SrCrF6 in P-1 was studied in r2SCAN+U, where its ρ_calc equals 4.27 g/cm³ and its E_hull (compound itself excluded from the hull) equals -63 meV atom⁻¹. Within r²SCAN, SrCu2Si2 in I4/mmm is found to have a ρ_calc of 5.21 g/cm³, an E_hull (compound itself excluded from the hull) of 16 meV atom⁻¹, a cohesive energy per atom of 4.16 eV per atom and a N(EF) of 0.31 per eV per atom. LiBaAuBiAs in P4/nmm was studied in r²SCAN, where its ρph(300 K) along the most conductive axis equals 26.76 μΩ-cm, its resistivity anisotropy ρ_max/ρ_min equals 23.02, its ρph(77 K) from Ziman's formula with r2SCAN equals 9.09 μΩ-cm, its r2SCAN relative temperature coefficient of the electron-phonon resistivity, d(ln ρ)/dT, at 300 K equals 0.34 % per K, its r2SCAN Drude scattering time τ at 300 K equals 8.2 fs and its ħω_p (r²SCAN) equals 3.90 eV. Measurements on BeCl2 (Ibam) find a formation enthalpy of -494 kJ/mol (SiS2 type). α-BeCl2 was studied in r2SCAN+D3, where its ΔEf equals -1.66 eV per atom. Within r2SCAN+D4, averaged at 300 K, AgHgSI in Pmma is found to have an avg. mh* of 1.74 mₑ. Within r²SCAN, Ni4P3S5 in R3 is found to have a volume per atom of 14.4 Å³ per atom. As measured, LuC2 (I4/mmm) has a formation enthalpy of -117 kJ/mol (298 K). CaC2-type LuC2 in I4/mmm was studied in r2SCAN+rVV10, where its ΔEf equals -0.34 eV per atom. Rb4RaSrAg2 in R3m was studied in r2SCAN+rVV10, where its ρ_calc equals 2.88 g/cm³, its E_hull (compound itself excluded from the hull) equals 42 meV atom⁻¹, its cohesive energy per atom equals 1.73 eV per atom and its N(EF) equals 0.66 per eV per atom. HgAl2Se4 in Fd-3m was studied in r²SCAN, where its minimum direct band gap in r2SCAN (starting point of the model) equals 0.97 eV. Sc2RuZn3 in R-3m was studied in r²SCAN, where its volume per atom equals 16.2 Å³ per atom. Within PBEsol, YSbTe in P4/nmm is found to have a bulk resistivity at room temperature of 25.6 μΩ-cm. KCu2S2 in P-3m1 was studied in r²SCAN, where its smallest unscreened plasma frequency for any polarisation direction equals 1.07 eV, its largest principal value of the plasma frequency tensor equals 2.97 eV, its RMS Fermi velocity vF,rms equals 2.54 10⁵ m/s, its product of bulk resistivity and electron mean free path equals 20.8 10⁻¹⁶ Ω m², its ρ × λ (best axis) equals 14.9 10⁻¹⁶ Ω m² and its resistivity × electron MFP, worst axis equals 96.9 10⁻¹⁶ Ω m².